Computed values

Crystal & Case & Method & Remark & Result \\
\hline
V_O plus 2 N replacing 2 neighboring O, near the a-Al₂O₃/a-In₃GaZn₂O₈ heterointerface & depth in a-In₃GaZn₂O₈ = 0.4 Å, relative to interface 1 & HSE06 hybrid DFT & one site in one model; a metastable level; the glass itself may hold the carrier; involves a charge at which two N have bonded as N2 or its anion; includes a wider rearrangement of the stack; an unsure charge correction; this method missed its lab check & ε(+5/+4) − E_VBM, a-In₃GaZn₂O₈ 1.98 eV \\
N on O's site with added H near the interface of amorphous HfO2 on amorphous In3GaZn2O8 & 0.5 Å into the amorphous In3GaZn2O8 from interface 1 & HSE06 hybrid DFT & one site in one model; a metastable level; the glass itself may hold the carrier; the passivant doesn't stay bonded at the defect; a nearby site is lower; a lower state of another sort isn't counted; includes a wider rearrangement of the stack; this method missed its lab check & ε(+5/+4) − E_VBM, a-In₃GaZn₂O₈ 1.31 eV; ε(+4/+3) − E_VBM, a-In₃GaZn₂O₈ 1.90 eV \\